a-SiO2 (4.1 OH/nm²), reaction WF6 → WF5* + F* at a full inhibitor layer of acetic acid (bound by AcOH + OH* → C2H3O2* + H2O; 3.4 per nm²), lateral cell area 1.45 nm², under 10 Pa of gas | transition-state theory on ωB97M-V//r²SCAN+rVV10 (remark: not checked against measurements; one patch of a glass that a learned potential made; the slab has a lower form; with estimated vibrations) | log10 of the first-order rate constant for reaction of the adsorbed species, in s⁻¹, at 400 °C 3.4